Computed values

Crystal; Space group; Theory; Calculated min. direct gap [eV]
orthorhombic Ba2HfSe4; Cmce, No. 64; HSE06; 1.79